DFT results

[r2SCAN+rVV10] clean (001) face of TiO₂ in the anatase structure, surface Ti atom (bonded to 5 O; 0.6 Å below the surface's top heavy atom; one of 9 alike) (remark: the real surface's full reconstruction is left out): distance from Ti to its nearest bonded O neighbour = 1.74 Å, largest bonded Ti–O distance = 2.20 Å